DFT results

Task: estimate the r2SCAN result for gallium diffusion by exchange with a vacancy in Mo<sub>3</sub>Al (Pm-3n) (from substitutional Ga on the Mo sublattice plus an Mo vacancy, the most stable pair having Ga on an Al site) (remark: not checked against measurements; an upper bound; activation energies built on it missed their lab check).
Answer: 3D migration barrier 3.33 eV and highest saddle-point energy for solute jumps, relative to the most stable solute–vacancy pair 2.08 eV

Q: What does r²SCAN+rVV10 give for the reaction P-O + HCl → P-Cl + H-O of one molecule with one P-O bond in BPSG dielectric containing three boron and two phosphorus atoms per 14 silicon atoms (represented by Si<sub>28</sub>B<sub>6</sub>P<sub>4</sub>O<sub>75</sub>) (encounter complex before reaction at one bond taken as typical, 1.57 Å long, attacked P 4-fold coordinated by O, leaving O attached to 1 P and 1 Si at 123° from the bond) (remark: the glass is a bond-switching model)?
A: The distance of the departing oxygen atom from the attacked phosphorus atom is 1.56 Å, the interatomic distance from the attacked P center to the Cl of the reacting molecule is 4.03 Å, the d(Cl_molecule–H_transferred) is 1.34 Å and the distance between the leaving O and the transferred H is 3.58 Å.